DFT results

| Crystal | Symmetry | Functional | Remark | Excess enthalpy over a mechanical mixture of Amm2 Al₃GaN₂As₂ and Amm2 Al₃GaP₂As₂ [meV per atom] |
|---|---|---|---|---|
| Al₃GaPNAs₂ | #38 | PBEsol+D3(BJ) | doubtful: it includes the strain energy of another functional's geometry | 84.45 |